{"compound": "otherwise H-covered Si(001)-(2×1) with SB steps (rebonded)", "system": "reaction CH3* + H* → CH4(g) (recombinative desorption) at two neighbouring rebonded atoms at a step's foot (Si-CH3 and Ge-H), 4.73 nm² simulation cell", "method": "r2SCAN+rVV10", "TS distance between the C and H atoms that become bonded [angstrom]": 1.36, "TS bond length of the Si–C bond that is cleaved [angstrom]": 2.13, "TS bond length of the Ge–H bond that is cleaved [angstrom]": 1.97, "lower bound on the imaginary vibrational wavenumber of the transition state [cm-1]": 1181}